DFT results

W4SeS7 [Cm] by r²SCAN+D3(BJ) → a 25.60 Å, unit cell dimension b 3.185 Å, c-axis length 5.513 Å, mass per unit volume 7.857 g/cm³, mean NN distance 2.414 Å, β angle of the conventional unit cell 102.4 degrees